DFT results

1. bare W(110), surface W atom (bonded to 10 W, and to O and C of the adsorbate; 0.1 Å above the adsorbate-free surface's top heavy atom; one of 2 alike) beside intact adsorbed RuCpEt(CO)2, coverage 0.88 per nm²: r2SCAN ΔSCF on r2SCAN+rVV10 geometries (remark: its lab check passed, but had no case like this) W 4f7/2 BE (vs. E_F, one-point calibration to experiment) 31.31 eV, W 4f7/2 binding energy shift relative to the substrate peak -0.08 eV, initial-state W 4f7/2 chemical shift referenced to the substrate signal 0.08 eV, final-state component of the W 4f7/2 CLS (referenced to the substrate line) -0.16 eV